Simulation summary

When the 1L PtS2/Co (0001) interface is calculated with r2SCAN+rVV10, the unrelaxed work of adhesion is 1.637 J m-2, the interfacial spacing is 2.074 Å, the contact work function is 5.180 eV and the VL shift on addition of the two-dimensional layer is 0.137 eV. When monolayer WSi2N4 on Sb(01-12) is calculated with r2SCAN+rVV10, the unrelaxed work of adhesion is 0.307 J m-2, the interfacial spacing is 3.519 Å, the contact work function is 4.132 eV and the VL shift on addition of the two-dimensional layer is -0.225 eV.